| crystal | symmetry | system | functional | remark | result |
|---|---|---|---|---|---|
| PbCdSnTe3 | P1 | - | DFT (PBEsol) | - | cell parameter a 4.433 Å; b 8.795 Å; lattice parameter c 9.878 Å |
| Sc2BiSbTe6 | P1 | titanium dopant on a scandium site (Ti_Sc) (site 2 of 2), 1 in 6 | r2SCAN+D3(BJ) | - | total magnetization of the cell 1 Bohr magnetons; maximum local spin moment 0.940 Bohr magnetons |
| ordered Ta0.75Nb0.25Sn2 | P422 | - | DFT (PBEsol) | - | volume 22 Å3/atom |
| TaCu | - | thin (101)-oriented layer, about 10 Å thick ({221} on the underlying cubic axes), with Al for the outermost Cu | HSE06 hybrid DFT | - | density of electronic states g(E) within roughly 0.2 eV on either side of the Fermi level 0.627 states/eV per atom |
| ZrRuCoGa | F-43m | manganese dopant on a cobalt site (Mn_Co), 25% Mn | DFT (PBEsol) | - | density of electronic states g(E) within roughly 0.4 eV on either side of the Fermi level 0.495 states/eV per atom; spin polarization near the Fermi level -42.32 %; total magnetization of the cell 1.641 Bohr magnetons; maximum local spin moment 1.798 Bohr magnetons |
| ordered Ga0.5Al0.5N | Pca2_1 | (100) slab, 5.4 Å film | r2SCAN meta-GGA | - | average nearest-neighbor distance 1.807 Å; vertical distance between the film's topmost and bottommost nuclei 3.554 Å; shortest interatomic distance d_min 1.765 Å |
| Sc3RhAu2 | P4/mmm | - | DFT (PBEsol) | - | heat of formation -0.9 eV/atom |
| Tl2ZrCl4Br2 | C2/m | - | HSE06 hybrid DFT | - | me* 1.75 m_e |
| Pt2Pd2Sn | - | thin (100)-oriented layer, about 9 Å thick ({100} on the underlying tetragonal axes), with Cu for the outermost Pd | DFT (PBEsol) | - | density of electronic states g(E) within roughly 0.2 eV on either side of the Fermi level 0.510 states/eV per atom |
| IrNi5 | Amm2 | (010) slab, 7.6 Å film | r2SCAN meta-GGA | - | net spin moment 0.8 Bohr magnetons per atom |
| Pb3SSeTe | P2_1/m | iodine dopant on a selenium site (I_Se), 1 in 4 | optB88-vdW | - | computed widest gap in the density of states around EF 0.742 eV; computed energy separation between the highest filled and lowest empty states 0.000 eV |
| MgY2Pd3Al4 | P-4m2 | copper dopant on a palladium site (Cu_Pd) (8-fold site), 1 in 12 | r2SCAN meta-GGA | - | energy of substitution 1.5 eV |
| ordered CoGe0.5Si0.5 | R3 | copper dopant on a germanium site (Cu_Ge) (site 2 of 2), 1 in 8 | DFT (PBEsol) | doubtful: the moment doesn't fit the electron count, so bands are partly filled on this k-mesh | total magnetization of the cell 1.983 Bohr magnetons; maximum local spin moment 0.346 Bohr magnetons |
| Zr5Ge3 | P6_3/mcm | tin dopant on a zirconium site (Sn_Zr) (8-fold site), 1 in 20 | r2SCAN meta-GGA | - | density of electronic states g(E) within roughly 0.4 eV on either side of the Fermi level 0.520 states/eV per atom |
| ordered Mg0.5Hg0.5Te | Pmn2_1 | (100) slab, 9.2 Å film | PET-MAD-S 1.6 (machine-learned potential) | - | surface energy γ 0.3 J m⁻² |
| CaPd6In6 | C2/m | neutral palladium vacancy (V_Pd) (site 1 of 2), 26-atom cell, from the pure elements | DFT (PBEsol) | - | E_f 1.6 eV |